First-principles data

r²SCAN predicts that Co1 Mg3 Rh2 Sn3 [#189] has an electric field gradient V_zz at Mg of -0.93 ×10²¹ V/m², a η of the EFG at Mg of 0.39, a size of the Mg NMR quadrupolar coupling C_Q of 4.46 MHz, a highest ν_NQR(Mg) of 1.30 MHz, an electric field gradient V_zz at Co of 8.72 ×10²¹ V/m² and a η of the EFG at Co of 0.00. r²SCAN gives Ba8 In2 Sn1 [#71] a volume of 44.4 A^3/atom. r²SCAN predicts that In4 Mg1 Zr5 [#123] has a ρ × λ (worst axis) of 38.0 ×10⁻¹⁶ Ω m² and a degree of spin polarization of the current of 4 %. r²SCAN gives Ge1 Pd4 Sr1 [#12] a real part of the dielectric function at 633 nm of -4.0 and an ε_2 at 633 nm of 14. r²SCAN gives Sc6Ag5Al [Cmmm] an electric field gradient V_zz at Al of 0.30 ×10²¹ V/m², a η of the EFG at Al of 0.18, a size of the Al NMR quadrupolar coupling C_Q of 1.05 MHz and a highest ν_NQR(Al) of 0.313 MHz. r²SCAN gives Al3 La1 Pd1 [#62] a number of 5d electrons per lanthanum atom in filled states of 2.4, a centre of gravity of the occupied La 5d states with respect to the Fermi energy of -1.88 eV, a number of 4f electrons per lanthanum atom in filled states of 0.1, a centre of gravity of the occupied La 4f states with respect to the Fermi energy of -1.42 eV, a number of 4d electrons per palladium atom in filled states of 9.3 and a centre of gravity of the occupied Pd 4d states with respect to the Fermi energy of -4.20 eV. r2SCAN with spin–orbit coupling predicts that RbSrBiCl6 [P-31c] has a SOC-induced valence-band spin splitting of 0.00 meV, a valence-band spin-splitting constant of 0.00 eV Å, a spin-orbit-induced spin splitting in the conduction band of 0.00 meV and a spin-splitting strength α in the conduction band of 0.00 eV Å. HSE predicts that Am1 Cs1 Hg1 Se3 [#63] has a computed minimum direct band gap of 1.43 eV. HSE gives Sr2CoPN [P21/m] a computed band gap of 1.99 eV. r2SCAN+rVV10 gives Bi1 Fr1 Pb1 [#44] a number of 6p electrons per bismuth atom in filled states of 3.4 and a normalized first moment of the occupied Bi 6p projected density of states about the VBM of -1.78 eV. r²SCAN gives SrRh2InSn [P4/nmm] a spectral width of the indefinite-permittivity range of 0.00 eV and a mean imaginary dielectric constant ε₂ due to interband transitions at wavelengths of 800 to 2500 nm of 40. r²SCAN gives EuMgPd [Pnma] a modulus of rigidity (G) of 22.7 GPa, a Young's modulus (Y) of 59.5 GPa, a negative ratio of transverse to axial strain of 0.31, a density of 6.68 g/cc, a bulk modulus under hydrostatic loading of 52.9 GPa and a Ranganathan–Ostoja-Starzewski anisotropy index of 0.40.